r²SCAN predicts that Nb3SnO6 [P6322] has a V/N of 14.1 Å3/atom.
LDA gives rhombohedral PtN2O2 [No. 166] (uniaxially strained by +2.4% along [1-100], zero transverse strain) a calculated minimum vertical band gap of 1.950 eV.
MACE-MPA-0 (machine-learned potential) gives tetragonal Cu6Fe2GeS8 [No. 115] (remark: not the ground state) an elastic constant C44 of 43.73 GPa, a Poisson's ratio (Hill) of 0.297, a longitudinal sound speed in the polycrystalline material of 4.967 km/s, an isotropic aggregate VS of 2.671 km/s and a Debye temperature from elastic wave velocities of 341.6 K.
SevenNet-0 (machine-learned potential) predicts that tetragonal CsKCu2C4 (cesium potassium copper carbide) [No. 123] (remark: without LO-TO splitting) has a highest Γ-point phonon frequency of 1925 cm^-1.
PBEsol gives D022 NbPd3 [No. 139] (+2.4% biaxial strain parallel to (001), zero out-of-plane strain) a reflectance R at λ = 589 nm of 57.03 %, a refractive index at 589 nm of 5.416, an absorption index k at 589 nm of 3.043, a refractive index at 193 nm of 0.744 and an absorption index k at 193 nm of 2.182.
r²SCAN gives monoclinic intermetallic Ni3Ag2Al [No. 12] a formation energy from the elements of 0.01 eV/atom.
r²SCAN predicts that tetragonal intermetallic Ti2WFe3 [No. 123] (remark: doubtful) has a V/N of 13.5 Å3/atom.
LDA predicts that Ag2ZnO4 [Fd-3m] (remark: doubtful: it includes the strain energy of another functional's geometry) has a formation energy from the elements of -0.46 eV/atom.
vdW-DF-C09 predicts that rhombohedral HfTi3CrC5 (hafnium titanium chromium carbide) [No. 160] has a V/N of 10.1 Å3/atom.
PBEsol gives tetragonal intermetallic Co3Ni4 [No. 139] (at p = 6 GPa) a relative change in volume ΔV/V0 of -2.380 %.
BLYP predicts that tetragonal intermetallic ZrRuFeSn [No. 131] has a density of states within about 0.4 eV of the Fermi energy of 0.388 states/eV per atom.
HSE06 gives tetragonal Sr2Ti2O5 (strontium titanium oxide) [No. 123] a V/N of 12.9 Å3/atom.
PBEsol predicts that orthorhombic In3Ga3PSb5 [No. 25] (-2.4% isotropic strain within the (001) plane) has a V/N of 23.6 Å3/atom.
PBEsol predicts that tetragonal intermetallic Hf8Ru3Pt [No. 123] (remark: without LO-TO splitting) has a highest Γ-point phonon frequency of 182 cm^-1.
HSE06 predicts that monoclinic LuInCu2Te4 (lutetium indium copper telluride) [No. 10] has a calculated minimum vertical band gap of 0.646 eV and a median of the energy distribution of optical transitions of 3.783 eV.
SevenNet-l3i5 (machine-learned potential) gives La2ScTe [R-3m] an elastic constant C44 of 23.14 GPa, a Poisson's ratio (Hill) of 0.333, a longitudinal sound speed in the polycrystalline material of 3.155 km/s, an isotropic aggregate VS of 1.580 km/s and a Debye temperature from elastic wave velocities of 161.2 K.